diffusion of the Ir self-interstitial along the coincidence interface of IrAl(110) with Ta-terminated WC-type TaN(0001), matched at 9:16 surface cells, rotated by 5.9°, TaN strained by -0.4% and -4.2% / RPBE (remark: the same calculation in r2SCAN missed its lab check; an idealized interface) / energy change on moving the defect from bulk IrAl to the boundary (negative if energetically favourable): -3.42 eV
diffusion of the Ir vacancy along the metastable form of the coincidence interface of IrAl(110) with O-terminated α-quartz SiO2(0001), matched at 10:6 surface cells, rotated by 0°, SiO2 strained by 1.4% and -0.6% / r2SCAN (remark: this method missed its lab check; an idealized interface; the clean interface may be only metastable) / energy change on moving the defect from bulk IrAl to the boundary (negative if energetically favourable): -0.99 eV
diffusion of the interstitial N along the Σ5 (310)[001] symmetric tilt grain boundary in CsCl-type IrAl / PBEsol (remark: not checked against measurements) / energy change on moving the defect from bulk IrAl to the boundary (negative if energetically favourable): -2.72 eV